Calculated properties

1T'-tantalum ditelluride by r2SCAN+D3(BJ) => mean nearest-neighbour (NN) distance of tellurium for a coordination number of 3 2.802 angstrom
Ta2WTeS5 [Cm] by r2SCAN+D3(BJ) => mean nearest-neighbour (NN) distance of tellurium for a coordination number of 3 2.872 angstrom, mean nearest-neighbour (NN) distance of sulfur for a coordination number of 3 2.450 angstrom